MgIn2Se4 [P21/m] / r²SCAN, of the electrons alone, at long wavelengths / double refraction 0.117 / optical refractive index 2.524
SrGa2 [P6/mmm] / DFT (PBEsol) / resistivity of a square wire of width 8 nm at room temperature 41.6 μΩ cm